First-principles data

formula, space group, case, theory, remark, result
monoclinic Sc3MoN4, P2/c, -, hybrid DFT (HSE06), -, electronic DOS in a window of about ±0.4 eV centered on the Fermi energy 0.116 states/eV per atom
TbNi2B2C, I4/mmm, "(100) surface, 3.5 Å film", DFT-PBEsol, -, electronic DOS in a window of about ±0.2 eV centered on the Fermi energy 1.549 states/eV per atom; spin polarization P close to the Fermi level -66.56 %; largest single-site spin moment (m_max) 5.748 μ_B
CrB-type NbB, -, "platinum substitutional on niobium, sublattice concentration 1/14", DFT (LDA), doubtful: it includes the strain energy of another functional's geometry, substitution energy 2.2 eV
trigonal Mg6RhAg2, P-3m1, "neutral silver-on-magnesium antisite (next to 4 Ag, 7 Mg and 3 Rh), 36 atoms/cell", DFT-PBEsol, -, electronic DOS in a window of about ±0.4 eV centered on the Fermi energy 0.365 states/eV per atom
rhombohedral PdTe, R-3m, -, r2SCAN+rVV10, -, electronic DOS in a window of about ±0.4 eV centered on the Fermi energy 0.489 states/eV per atom
InB4N4P, R3m, "neutral N-on-P antisite, 40-atom cell", WC, -, electronic DOS in a window of about ±0.4 eV centered on the Fermi energy 0.136 states/eV per atom
tetragonal MgBeZn2O4, I-42m, -, DFT-PBEsol, -, average electron effective mass 0.29 m₀
cubic RhNiCuZn, F-43m, "cobalt substitutional on copper, sublattice concentration 1/8", DFT-PBEsol, -, electronic DOS in a window of about ±0.4 eV centered on the Fermi energy 1.141 states/eV per atom; spin polarization P close to the Fermi level -27.91 %; total magnetic moment per cell 6.682 μ_B; largest single-site spin moment (m_max) 2.117 μ_B
cubic MgBe3Po4, P-43m, -, DFT (r2SCAN), -, polycrystalline transverse sound velocity 1.891 km s⁻¹; θ_D from the mean sound velocity 206.2 K
(010) orthorhombic ordered Sn0.4Ge0.6Se0.2Te0.8 surface, Imm2, 12.0 Å thin film, DFT-PBEsol, -, ⟨d_NN⟩ 2.773 angstrom; distance between the top and bottom atomic planes of the slab 9.982 angstrom; closest atom–atom distance 2.679 angstrom
hexagonal SrRhAs, P63/mmc, "yttrium substitutional on strontium, sublattice concentration 1/8", DFT (r2SCAN), -, electronic DOS in a window of about ±0.4 eV centered on the Fermi energy 0.736 states/eV per atom
triclinic La3SnO3, P-1, "sulfur substitutional on oxygen (site 3 of 3), sublattice concentration 1/12", DFT (r2SCAN), doubtful, substitution energy 2.4 eV